Computed values

Formula, Symmetry, System, Functional, Remark, Result
Mo₃S₄, #148, r2SCAN-relaxed structure, LAK, -, mean Fermi velocity 2.01 ×10⁵ m/s
non-crystalline Al₂O₃ with 7.2 surface OH groups per square nanometer, -, "reaction O-H* + WF6 → O-WF5* + HF at a full inhibitor layer of acetic acid (bound by AcOH + OH* → C2H3O2* + H2O; 5.4 per nm²), A = 1.11 nm², P = 10 Pa", transition-state theory on rev-vdW-DF2//r2SCAN+rVV10, not checked against measurements; an unconfirmed saddle; one patch of a glass that a learned potential made; the reference layer relaxed to a lower form; the slab has a lower form; with estimated vibrations, "log10 of the net rate per site in s⁻¹, ignoring competing reactions (250 °C) -23.4; log10 of the net rate per site in s⁻¹, ignoring competing reactions (400 °C) -18.3; log10 of the net rate per site in s⁻¹, ignoring competing reactions (550 °C) -15.1"
elemental rhodium (Rh), #225, As_Rh at the (111) CTB, RPBE on r2SCAN geometries, not checked against measurements, "segregation energy (on the site nearest the fault plane, negative if bound) -0.067 eV"
monolayer BN on a polar monolayer of α-In2Se3-type In2Te3, -, "√3×√3 on 1×1 cells, rotated by 30°, the polar layer strained to fit, as the polar layer's dipole switches from away from BN to toward it", rev-vdW-DF2, not checked against measurements, change in energy 0.36 meV/Å²; change in the electrostatic potential step (vacuum above minus below) 1.641 V; change in the valence band offset (BN's edge minus the polar layer's) -0.803 eV; change in the conduction band offset (BN's edge minus the polar layer's) -0.796 eV; change in the mean electrostatic potential at BN's atoms relative to the polar layer's 0.797 V